compound & symmetry & case & theory & remark & formation energy [eV] \\
\hline
Ru₂CuAl₃ & No. 123 & Al_Cu⁰ defect, 24-atom cell, from the pure elements & DFT (LDA) & doubtful: it includes the strain energy of another functional's geometry & 0.29 \\
Ni₂SnSb & No. 187 & V_Sn⁰ defect, 32-atom cell, from the pure elements & PET-OMat-S (machine-learned potential) & - & 2.33 \\
Mg₂TiIn₃S₈ & No. 166 & V_Mg⁰ defect, 28-atom cell, from the pure elements & r2SCAN+rVV10 & - & 3.24 \\
YbRu₂Si₂ & No. 139 & V_Ru⁰ defect, 25-atom cell, from the pure elements & BEEF-vdW & - & 2.58 \\
Y₂Ir₄RhB₄ & No. 69 & V_Y⁰ defect, 33-atom cell, from the pure elements & DFT (r2SCAN) & - & 3.19 \\
ScAl2N3 & P3m1 & neutral Al vacancy (site 2 of 4), 48-atom cell, from the pure elements & optB86b-vdW & doubtful: it includes the strain energy of another functional's geometry & 8.87 \\
MgScPd6 & P4/mmm & neutral Sc-on-Mg antisite, 32-atom cell, from the pure elements & DFT (r2SCAN) & - & -1.70 \\
AlB₄P₃As₂ & No. 160 & Al_B⁰ defect (site 4 of 4), 70-atom cell, from the pure elements & MACE-MPA-0 (machine-learned potential) & - & 0.09 \\